DFT results

Within r2SCAN+rVV10, PaBa$_{2}$Se$_{2}$S$_{2}$ (I4/mmm) is found to have an in-plane electron effective mass m*$_{ab}$ of 8.0 m_e and a m$_{e}$*[001] of 8.0 m_e.
CuAgBaF$_{6}$ (P312) was studied in r2SCAN meta-GGA, where its in-plane electron effective mass m*$_{ab}$ equals 4.0 m_e and its m$_{e}$*[001] equals 9.1 m_e.
MoWSe$_{2}$S$_{2}$ (P3m1) was studied in r2SCAN+rVV10, where its in-plane electron effective mass m*$_{ab}$ equals 0.43 m_e.
Within r2SCAN meta-GGA, KCa(CO3)F (P-6m2) is found to have an in-plane electron effective mass m*$_{ab}$ of 0.66 m_e and a m$_{e}$*[001] of 0.55 m_e.
Within r2SCAN meta-GGA, RbAuI$_{4}$O$_{12}$ (C2) is found to have a m$_{e}$* at 2° from a of 2.6 m_e, a b-axis electron effective mass of 19 m_e and an effective electron mass at 2° to the ab-plane normal of 20 m_e.
Within r2SCAN meta-GGA, Au$_{2}$KRbF$_{8}$ (I$\bar{4}$) is found to have an in-plane electron effective mass m*$_{ab}$ of 6.4 m_e.
Within r2SCAN+rVV10, CaGeBr (R-3m) is found to have an in-plane electron effective mass m*$_{ab}$ of 0.19 m_e and a m$_{e}$*[001] of 19 m_e.
Within r2SCAN meta-GGA, CdThAsN (R$\bar{3}$m) is found to have an in-plane electron effective mass m*$_{ab}$ of 0.47 m_e and a m$_{e}$*[001] of 0.28 m_e.
Rh$_{5}$CsSe$_{8}$ (C2/m) was studied in r2SCAN meta-GGA, where its electron effective mass at 22° from [101] equals 0.53 m_e, its b-axis electron effective mass equals 0.92 m_e and its electron effective mass at 19° from [10$\bar{1}$] equals 45 m_e.
Within r2SCAN+rVV10, CuFrS (Cmcm) is found to have a m$_{e}$*[001] of 0.18 m_e, an electron effective mass along a of 0.76 m_e and a b-axis electron effective mass of 1.2 m_e.
Within r2SCAN+rVV10, C$_{10}$H$_{14}$CdN$_{8}$O$_{2}$ (P$\bar{1}$) is found to have a conduction-band effective mass at 24° to the b direction of 2.5 m_e, a m$_{e}$* at 18° from the (100) plane normal of 3.5 m_e and an electron effective mass at 19° from [011] of 6.2 m_e.
Within r2SCAN meta-GGA, ordered Mg$_{2}$Ge$_{0.5}$Si$_{0.5}$ (P4/mmm) is found to have an in-plane electron effective mass m*$_{ab}$ of 0.32 m_e and a m$_{e}$*[001] of 0.21 m_e.
C$_{12}$H$_{10}$Cl$_{2}$N$_{2}$O$_{4}$Pd (P$\bar{1}$) was studied in r2SCAN+rVV10, where its electron effective mass at 5° from [1$\bar{1}$$\bar{1}$] equals 1.1 m_e, its electron effective mass at 29° from [1$\bar{1}$1] equals 9.7 m_e and its m$_{e}$* at 25° from a equals 20 m_e.
CeNa$_{2}$SbS$_{4}$ (P2/m) was studied in r2SCAN meta-GGA, where its b-axis electron effective mass equals 0.23 m_e, its m$_{e}$*[001] equals 0.70 m_e and its conduction-band effective mass along the bc-plane normal equals 1.5 m_e.
Within r2SCAN meta-GGA, Li2SrPH (Cmcm) is found to have an electron effective mass along a of 0.64 m_e, a m$_{e}$*[001] of 0.80 m_e and a b-axis electron effective mass of 1.6 m_e.
C$_{18}$H$_{8}$F$_{6}$N$_{2}$ (P2$_{1}$/c) was studied in r2SCAN+rVV10, where its m$_{e}$* at 11° from a equals 2.9 m_e, its effective electron mass at 11° to the ab-plane normal equals 4.5 m_e and its b-axis electron effective mass equals 19 m_e.
Within r2SCAN+rVV10, C$_{7}$H$_{16}$N$_{6}$O$_{3}$ (P$\bar{1}$) is found to have a conduction-band effective mass at 13° to the b direction of 0.90 m_e, an electron effective mass at 12° from [111] of 2.9 m_e and an electron effective mass at 17° from [10$\bar{1}$] of 4.9 m_e.
Within r2SCAN meta-GGA, PtK$_{2}$RbO$_{2}$ (Pnnm) is found to have a m$_{e}$*[001] of 9.1 m_e, an electron effective mass along a of 11 m_e and a b-axis electron effective mass of 19 m_e.
Within r2SCAN+rVV10, SrCuPuSe3 (Cmcm) is found to have a m$_{e}$*[001] of 2.6 m_e and an electron effective mass along a of 9.9 m_e.
Within r2SCAN meta-GGA, BiRuO4 (P21/c) is found to have a m$_{e}$*[001] of 0.47 m_e, a b-axis electron effective mass of 1.7 m_e and a conduction-band effective mass along the bc-plane normal of 48 m_e.
Nb$_{2}$CoMg$_{2}$O$_{8}$ (C2/c) was studied in r2SCAN+U, where its effective electron mass at 32° to the ab-plane normal equals 2.4 m_e, its electron effective mass at 17° from [10$\bar{1}$] equals 3.5 m_e and its b-axis electron effective mass equals 11 m_e.
Within r2SCAN meta-GGA, Al$_{2}$CaB$_{28}$ (P1) is found to have an electron effective mass at 23° from [1$\bar{1}$0] of 0.53 m_e, an electron effective mass at 18° from [11$\bar{1}$] of 0.93 m_e and an electron effective mass at 24° from [111] of 3.8 m_e.
Within r2SCAN meta-GGA, Hf$_{2}$LiNa$_{3}$Se$_{6}$ (C2/m) is found to have a b-axis electron effective mass of 0.51 m_e, an electron effective mass at 13° from [101] of 0.59 m_e and an electron effective mass at 10° from [10$\bar{1}$] of 1.4 m_e.
Within r2SCAN+rVV10, Au$_{2}$CsSbSe$_{4}$ (I222) is found to have an electron effective mass along a of 0.78 m_e, a m$_{e}$*[001] of 0.85 m_e and a b-axis electron effective mass of 0.99 m_e.